1. rhombohedral SrCaO₂ [R3̄m]: DD-RSH-CAM with spin-orbit coupling calculated DD-RSH-CAM direct–fundamental gap difference E_g,dir − E_g 0.25 eV
2. pyrite-type zinc disulfide: DD-RSH-CAM with spin-orbit coupling calculated DD-RSH-CAM direct–fundamental gap difference E_g,dir − E_g 0.37 eV
3. matlockite lead chlorofluoride: DD-RSH-CAM with spin-orbit coupling calculated DD-RSH-CAM direct–fundamental gap difference E_g,dir − E_g 0.13 eV
4. MgI2 [P-3m1]: DD-RSH-CAM with spin-orbit coupling calculated DD-RSH-CAM direct–fundamental gap difference E_g,dir − E_g 0.00 eV
5. BiBrCl6 [C2]: DD-RSH-CAM with spin-orbit coupling calculated DD-RSH-CAM direct–fundamental gap difference E_g,dir − E_g 0.05 eV